Simulation summary

According to r2SCAN+rVV10, Au at an interstitial site (Au_i) in 1T-hafnium(IV) sulfide (remark: the spin is unsure; a lower state may be missing) has a unpaired electrons (charge +3) of 0.0, a unpaired electrons (charge +2) of 1, a unpaired electrons (charge +1) of 0.0 and a local moment on the Au atom (charge +2, in its PAW sphere) of 0.26 μB.
At the PBEsol level, polar orthorhombic (Pca21) Hf0.5Zr0.5O2 with La on 6.25% of the cation sites and H on 3.12% of the anion sites (stress-free, one quasi-random Hf15Zr15La2O62H2 cell, uniform polarization reversal through the tetragonal structure) (remark: the same calculation in r2SCAN+rVV10 missed its lab check; real films switch at far lower fields) shows an intrinsic coercive field from the path's steepest slope (forward) of 13.0 MV/cm and an intrinsic coercive field from the path's steepest slope (backward) of 7.9 MV/cm.
At the HSE06 ΔSCF on r2SCAN+rVV10 geometries level, a C atom (in C9H16HfN2; bonded to H, 2 C and Hf; one of 5 alike) of the adsorbed product of the step O-Hf(C5H5)(NMe2)2* + H → O-Hf(C5H5)(NMe2)(NMeCH2)* + H2 (earlier: HfCp(NMe2)3 binds at O-H and loses NMe2 as HNMe2) on α-cristobalite SiO2(101) with 4.9 single silanols per nm² (coverage 0.61 per nm²) (remark: not checked against measurements; the product may have lower forms) shows a core-level C 1s binding-energy shift (relative to C bonded to H, 2 C and Hf in gaseous HfCp(NMe2)3) of 0.25 eV.
At the optB88-vdW on rev-vdW-DF2 geometries level, an ordered monolayer of the alcohol C10H5F17O (R-OH → RO* + ½ H2, R = 1H,1H,2H,2H-perfluorodecyl) on unmodified molybdenum (110) (remark: this kind of calculation missed its lab check) shows a packing density with the lowest energy per molecule (out of 2.38, 2.86 and 3.58) of 2.86 molecules/nm².
According to rev-vdW-DF2, a two-layer MoSSe stack with atomic planes S, Mo, Se, Se, Mo, S from bottom to top, in AbA AbA stacking (+2% equibiaxial strain, bottom-up stacking notation, uppercase anions) (remark: not checked against measurements; sensitive to the choice of valence shells) has an energy relative to AbA BcB stacking of 73.92 meV per unit cell and an interlayer spacing between the facing atomic planes of 3.801 Å.
According to transition-state theory on r2SCAN+rVV10, the reaction SiH2Cl2(g) → SiH2Cl* + Cl* (dissociative adsorption; SiH2Cl goes to the P atom and Cl to the Ge atom) at the two atoms of one dimer (bare Ge and bare P) on 2×1-reconstructed Ge(001), otherwise H-terminated (2.56 nm² simulation cell) (remark: this method missed its lab check on barriers) has a log10 of the rate of crossing the barrier in s⁻¹ (from the gas at 1 Torr, per free site, 300 °C) of 0.2, a log10 of the rate of crossing the barrier in s⁻¹ (from the gas at 1 Torr, per free site, 400 °C) of 0.4, a log10 of the rate of crossing the barrier in s⁻¹ (from the gas at 1 Torr, per free site, 500 °C) of 0.5, a log10 of the rate constant of crossing the barrier in s⁻¹ (from the adsorbed state, 300 °C) of 8.2, a log10 of the rate constant of crossing the barrier in s⁻¹ (from the adsorbed state, 400 °C) of 8.8 and a log10 of the rate constant of crossing the barrier in s⁻¹ (from the adsorbed state, 500 °C) of 9.2.
At the rev-vdW-DF2 level, the band of the Al-N stretch of N bonded to Al and two C (mixed with the symmetric N-C stretch of CH3 bonded to N; one mode per cell) at the reacting site after the step SiMe3(NMe2) → SiMe3* + NMe2* on bare AlN(10-10) (0.9 nm² cell) (remark: the product may have lower forms) shows a mean length of the stretching bonds of 1.840 Å.
At the HISS level, a Ga vacancy near the interface of pseudomorphic Al0.25Ga0.75N on GaN(0001) (4.2 Å into the GaN from interface 2, the N face, (000-1), of GaN against Al0.25Ga0.75N, at a site bonded to 4 N) (remark: one site in one model; a broken-symmetry spin state; the same calculation in HSE06 missed its lab check) shows an effective correlation energy U (charge 0) of 0.45 eV.
According to r2SCAN-D4/SMD//B3LYP-D4, the aqueous cleavage of the Si-O bond of Si(NH2)(OH)2-OSiH3 (a cluster model of silicon oxynitride) by HO2⁻ (keeping its O-O bond) (3 further explicit waters, etchant at 1 mol/L, associative path) (remark: this method missed its lab check; the change with temperature is unreliable) has a log10 of the Eyring rate per bond in s⁻¹ (80 °C, 1 mol/L of etchant) of 6.2.
According to optB88-vdW//rev-vdW-DF2, the reaction SiH3CH3* → CH3* + SiH3* on Si-terminated MnP-type RhSi(011) (axes b < a < c) precovered with 8.8 CH3 per nm² (periodic surface cell of 1.58 square nanometres) (remark: the same calculation in rev-vdW-DF2 missed its lab check on clean surfaces' barriers; the layer rearranges into a lower form than its reference; the layer has a lower arrangement that the search missed; counts from the reactant's rearranged layer; the top may be too high, as its layer is in a higher form than the reactant's; the search may have missed a lower arrangement of the layer; only an estimate, as no saddle converged) has an activation barrier from the adsorbed reactant of 3.49 eV.
According to binary-encounter-Bethe (BEB) theory on G0W0 levels//ωB97X-D3(BJ), gaseous GeF2I2 (name: difluorodiiodogermane) (remark: not checked against measurements) has an electron-impact ionization rate coefficient (Maxwellian electrons, kT = 2 eV) of 4.2e-16 m³/s, an electron-impact ionization rate coefficient (Maxwellian electrons, kT = 3 eV) of 3.5e-15 m³/s, an electron-impact ionization rate coefficient (Maxwellian electrons, kT = 5 eV) of 2.3e-14 m³/s and an electron-impact ionization rate coefficient (Maxwellian electrons, kT = 10 eV) of 1.1e-13 m³/s.
According to HSE06 on r2SCAN geometries, an In atom (bonded to 6 O; 3.91 Å from the defect) at an O vacancy with one H 2.5 Å away (charge -1; as H on metal; the missing O was bonded to 2 In and 1 Ga; the metals nearest to the vacant site are In at 1.4 Å, Ga at 1.6 Å, In at 2.2 Å, In at 3.2 Å and In at 3.5 Å) in amorphous indium gallium zinc oxide with an atomic ratio of In:Ga:Zn = 10:1:1 (remark: such values missed their lab check, which had only other elements; a learned potential made the glass; metals trap two of the electrons, and in HSE06 such forms are almost never as stable as charge +1; the sign means little, as η is near 1) has a quadrupole coupling C_Q of ¹¹⁵In of -151 MHz.
At the TASK level, regular Ge-Ge bond near the GeO2/Ge(001) interface (depth in Ge = 1.1 Å, relative to interface 1) (remark: one site in one model; shallow levels aren't counted) shows a stable charge across the gap of Ge of 0.00 e.
According to HSE06, interstitial Si near the interface of Si4O5N2 on Si(001) (1.2 Å into the Si from interface 1, bonded to 1 N + 1 O + 1 Si at charge +2, bonded to 1 N + 3 Si at charge 0) (remark: one site in one model; this method missed its lab check) has an effective correlation energy U (charge +1) of -0.13 eV.
At the r2SCAN level, C trapped at a vacancy in Re (P63/mmc) (C next to 5 Re, including the vacancy's formation, C taken from diamond) (remark: not checked against measurements) shows a solution energy (without zero-point energy) of 2.79 eV.
According to binary-encounter-Bethe (BEB) theory on Hartree-Fock orbitals with an ωB97M-V threshold, gaseous Ta(OEt)5 (name: pentaethoxotantalum) (remark: not checked against measurements) has a total electron-impact ionization cross section at 10 eV of 0.149 Å², a total electron-impact ionization cross section at 12 eV of 0.835 Å² and a total electron-impact ionization cross section at 15 eV of 3.39 Å².